FePtNi2B2 (space group Fmm2) | DFT-r2SCAN | atomic volume: 9.8 A^3/atom